DFT results

At the optPBE-vdW level, NdNaO$_{2}$ [R-3m] (at 3 GPa) (remark: doubtful: the run may have ended in a false, metastable or unconverged electronic or spin state) shows a density of states within about 0.2 eV of the Fermi level of 0.916 states/eV per atom, a mean Fermi velocity of 1.019 10⁵ m/s and a spin polarisation near the Fermi level of 100 %.

At the MS-PBEl level, WSnSSe$_{3}$ [Pm] shows a density of states within about 0.2 eV of the Fermi level of 0.242 states/eV per atom.

At the DFT-PBEsol level, Ru$_{3}$NbTi$_{2}$ [Amm2] shows a density of states within about 0.2 eV of the Fermi level of 0.943 states/eV per atom.

According to rSCAN, Tl2SbBi [P-4m2] has a density of states within about 0.2 eV of the Fermi level of 0.154 states/eV per atom and a mean Fermi velocity of 5.126 10⁵ m/s.

According to r2SCAN+D3(BJ), MgAuSb [F-43m] (+2% biaxial strain in the (001) plane, other dimensions held) has a density of states within about 0.2 eV of the Fermi level of 0.144 states/eV per atom.

According to LAK, InIr$_{2}$Nb$_{2}$ [P4/mbm] has a density of states within about 0.2 eV of the Fermi level of 0.513 states/eV per atom.

At the optB88-vdW level, PdNb2S6 [C2/m] shows a density of states within about 0.2 eV of the Fermi level of 0.170 states/eV per atom.

At the r2SCAN-L level, BaAs$_{3}$ [C2/m] shows a density of states within about 0.2 eV of the Fermi level of 0.060 states/eV per atom.

According to HSEsol, VRuPd2 [P4/mmm] has a density of states within about 0.2 eV of the Fermi level of 0.556 states/eV per atom and a mean Fermi velocity of 4.818 10⁵ m/s.

According to DFT (LDA), Pd7Cd [Fm-3m] (-1.2% biaxial strain in the (110) plane) has a density of states within about 0.2 eV of the Fermi level of 1.457 states/eV per atom.

According to DFT-PBEsol, CuIn$_{2}$O$_{4}$ [I4/mmm] has a density of states within about 0.2 eV of the Fermi level of 0.105 states/eV per atom.

At the WC level, RuCr$_{3}$Mo$_{2}$Mn$_{2}$ [Pmmm] (at 9 GPa) (remark: doubtful) shows a density of states within about 0.2 eV of the Fermi level of 1.004 states/eV per atom, a spin polarisation near the Fermi level of 37.22 % and a largest spin moment on one atom of 2.662 μB.

At the r2SCAN+rVV10 level, In3GaN3Sb [P3m1] (+1.5% uniaxial strain along [0001]) shows a density of states within about 0.2 eV of the Fermi level of 0.166 states/eV per atom, an energy relative to the unstrained cell of 0.617 meV/atom and a uniaxial stress, positive in tension of 0.924 GPa.

At the MVS level, Co$_{5}$Cu [Cmmm] shows a density of states within about 0.2 eV of the Fermi level of 0.847 states/eV per atom, a spin polarisation near the Fermi level of -71.22 % and a largest spin moment on one atom of 1.981 μB.

At the r2SCAN+SOC level, NbMnPtAl [F-43m] shows a density of states within about 0.2 eV of the Fermi level of 0.976 states/eV per atom, a largest spin moment on one atom of 3.301 μB and a largest orbital moment on one atom, in size of 0.069 μB.

At the r2SCAN+D3(BJ) level, HfZrSe2Te2 [C2/m] shows a density of states within about 0.2 eV of the Fermi level of 0.090 states/eV per atom, a shear modulus (Hill average) of 21.21 GPa, a Young's modulus (Hill average) of 50.77 GPa and a Poisson's ratio (Hill average) of 0.197.

At the r2SCAN+rVV10 level, Pd$_{2}$CoTi$_{3}$Ge$_{3}$ [Amm2] shows a density of states within about 0.2 eV of the Fermi level of 0.760 states/eV per atom.

According to DFT-r2SCAN, Ag$_{7}$Pt [Fm-3m] has a density of states within about 0.2 eV of the Fermi level of 0.225 states/eV per atom.

According to HISS+SOC, Ti4AuAl3 [P4/mmm] (on the lattice of Ti4AuIn3) has a density of states within about 0.2 eV of the Fermi level of 0.628 states/eV per atom.

At the DFT-PBEsol level, CuNa$_{5}$N$_{2}$ [I4/mmm] shows a density of states within about 0.2 eV of the Fermi level of 0.427 states/eV per atom.

According to HSE12s, MgIr2Ga2 [P4/mbm] (at 1.5 GPa) has a density of states within about 0.2 eV of the Fermi level of 0.201 states/eV per atom.

At the BLYP level, WHf$_{4}$N$_{4}$ [I4/m] shows a density of states within about 0.2 eV of the Fermi level of 0.180 states/eV per atom.

According to DFT-PBEsol, GaCoRuTa [F-43m] (+1% biaxial strain in the (111) plane) has a density of states within about 0.2 eV of the Fermi level of 0.523 states/eV per atom, a mean Fermi velocity of 2.762 10⁵ m/s, a spin polarisation near the Fermi level of 56.29 %, a largest spin moment on one atom of 0.801 μB, a magnetocrystalline anisotropy (positive for an easy axis) of 0.008 meV/atom and a magnetocrystalline anisotropy per volume (positive for an easy axis) of 0.096 MJ/m³.

At the DFT-PBEsol level, KGa6 [Pm-3m] (remark: doubtful) shows a density of states within about 0.2 eV of the Fermi level of 0.376 states/eV per atom.

According to DFT-PBEsol, TiPtNiCd [I-4m2] has a density of states within about 0.2 eV of the Fermi level of 0.761 states/eV per atom and a mean Fermi velocity of 1.548 10⁵ m/s.

At the MS2 level, AlRh$_{6}$Zr [P4/mmm] (+2% biaxial strain in the (001) plane) shows a density of states within about 0.2 eV of the Fermi level of 0.691 states/eV per atom.

At the DFT-PBEsol level, Ni$_{4}$PtFe [Cmmm] shows a density of states within about 0.2 eV of the Fermi level of 1.025 states/eV per atom, a spin polarisation near the Fermi level of -68.12 % and a largest spin moment on one atom of 2.886 μB.

According to DFT-r2SCAN, Ga$_{4}$InCu$_{2}$ [C2/m] (+3% biaxial strain in the (100) plane) has a density of states within about 0.2 eV of the Fermi level of 0.325 states/eV per atom and a mean in-plane stress, positive in tension of 2.911 GPa.

According to DFT-PBEsol, Mo$_{4}$WSc [C2/m] (-2% uniaxial strain along [001]) has a density of states within about 0.2 eV of the Fermi level of 0.620 states/eV per atom, an energy relative to the unstrained cell of 6.925 meV/atom and a uniaxial stress, positive in tension of -6.915 GPa.

At the vdW-DF-cx level, GaSc$_{3}$ [Pm-3m] shows a density of states within about 0.2 eV of the Fermi level of 1.572 states/eV per atom, a mean Fermi velocity of 1.999 10⁵ m/s, a shear modulus (Hill average) of 39.76 GPa, a Young's modulus (Hill average) of 99.57 GPa, an elastic constant C11 of 107.4 GPa and an elastic constant C12 of 46.73 GPa.

At the DFT-HSE06 level, MnPt$_{4}$Ru$_{5}$ [P4/mmm] (remark: not the ground state; doubtful) shows a density of states within about 0.2 eV of the Fermi level of 0.823 states/eV per atom.

At the TPSS level, Ba5Ga [P4/mmm] shows a density of states within about 0.2 eV of the Fermi level of 1.485 states/eV per atom.